Simulation summary

## (100) half-Heusler NiLuSb surface, different surface termination, without spin polarization
r2SCAN+rVV10 results
remark: may be polar
E$_{surf}$: 1.7 J/m^2

## (100) L21 AlZrCu$_{2}$ surface
PBE results
E$_{surf}$: 1.8 J/m^2

## (21$\bar{3}$0) Al$_{3}$IrNi$_{2}$La$_{3}$ surface in P$\bar{6}$2m, no. 189, spin-paired calculation
r2SCAN results
E$_{surf}$: 1.2 J/m^2

## LaIn2 in Imma, (112) surface
r2SCAN+rVV10 results
E$_{surf}$: 0.9 J/m^2

## (001) Rh$_{2}$CsSbAs surface in I4mm, no. 107, another termination
PBE results
E$_{surf}$: 0.3 J/m^2

## (111) PtPdGe surface in Pnma, no. 62
r2SCAN results
E$_{surf}$: 1.1 J/m^2

## AcRh in Pm-3m, (110) surface
r2SCAN+rVV10 results
E$_{surf}$: 0.9 J/m^2

## (100) InNi$_{4}$Ca surface in F$\bar{4}$3m, no. 216, another termination
r2SCAN results
E$_{surf}$: 1.5 J/m^2

## VS in Pmmn, (101) surface
r2SCAN+rVV10 results
E$_{surf}$: 0.9 J/m^2

## (0001) Th$_{2}$Na$_{3}$KP$_{4}$ surface in P$\bar{3}$m1, no. 164
r2SCAN+rVV10 results
E$_{surf}$: 0.2 J/m^2

## (100) Zr$_{6}$Rb$_{4}$SbTe$_{11}$ surface in Pm, no. 6
r2SCAN results
E$_{surf}$: 0.3 J/m^2

## OsPtSi in Pnma, (010) surface
r2SCAN results
E$_{surf}$: 2.2 J/m^2

## (001) NbZr$_{11}$Cs$_{2}$Te$_{8}$ surface in P4mm, no. 99, another termination
r2SCAN results
E$_{surf}$: 0.3 J/m^2

## (001) RhLaGe surface in P4/nmm, no. 129
r2SCAN+rVV10 results
E$_{surf}$: 0.6 J/m^2

## (100) inverse perovskite rubidium auride oxide surface
r2SCAN+rVV10 results
E$_{surf}$: 0.3 J/m^2

## (001) Ru$_{2}$ScY$_{2}$ surface in I4/mmm, no. 139
r2SCAN results
E$_{surf}$: 0.7 J/m^2